First-principles data

Formula	Space group	Case	Method	¹¹B quadrupolar coupling constant C$_{Q}$ [MHz]	Asymmetry parameter of the electric-field-gradient (EFG) tensor	net unpaired spin inside the atomic Voronoi polyhedron [electrons]	Local s-channel spin population (PAW-sphere projection) [electrons]	Local p-channel spin population (PAW-sphere projection) [electrons]
cubic BN	F$\bar{4}$3m	substitutional copper on the boron site, charge -1, spin 1/2, about Cs symmetry, nucleus: B with 4 N at 1.51 to 1.59 Å, 2.58 Å from the atom with the most spin, mean of 2 alike, the lower in isotropic coupling's size of 2 such	HSE06	-0.59	0.38	0.001	-0.001	-0.002